[HSE06] L12 AuCu3 in Pm-3m, Cr atom occupying an Au lattice site, on 1 of 8 sublattice sites: mean density of states in a window of roughly ±0.4 eV centred on EF = 0.222 states/eV per atom, near-EF spin polarization = -1.59 %, maximum site-projected spin moment = 3.927 μ_B